{"formula": "GeSi₂", "sg": "P-3m1, No. 164", "xc": "DFT-PBEsol", "min. optical phonon freq. at Γ (imag. as negative) [cm-1]": 70.20}
{"formula": "Sn₄CdS₅", "sg": "I-4m2, No. 119", "xc": "vdW-DF-C09", "remark": "doubtful: it relaxed to a cell whose proportions differ from the given one's by over 8%", "min. optical phonon freq. at Γ (imag. as negative) [cm-1]": -71.39}
{"formula": "SiO₂", "sg": "P6₂22, No. 180", "case": "(0001) in-plane biaxial strain of +2.4%", "xc": "DFT-PBE", "min. optical phonon freq. at Γ (imag. as negative) [cm-1]": 40.56, "mean electronic dielectric constant ε∞": 2.353, "experiment": "unstrained SiO2 (amorphous): electronic permittivity 2.25"}
{"formula": "RuAs₄", "sg": "P2₁/c, No. 14", "xc": "PET-MAD-S 1.6 (machine-learned potential)", "min. optical phonon freq. at Γ (imag. as negative) [cm-1]": 107.6}